First-principles data

Compound, Space group, Case, Theory, Result
Ca2IrNi, R3m, -, rVV10, lowest optical phonon frequency at Γ (imaginary shown as negative) 125.0 cm-1
Ba2ScO3, Immm, -0.75% uniaxial strain along [001], MACE-MPA-0 (machine-learned potential), volume 19.5 Å^3/atom